First-principles data

We ran MGGAC on a neutral Ar interstitial defect (Arᵢ) in hexagonal MgZr₃C₂ (space group No. 194) (periodic cell with 36 atoms) and found that its D(E) averaged from about 0.4 eV below to about 0.4 eV above EF is 0.437 states/eV per atom.
We ran BEEF-vdW on an orthorhombic MgZrCo(001) slab (space group No. 63) (11.9 Å slab) and found that its E_vac − EF is 3.9 eV.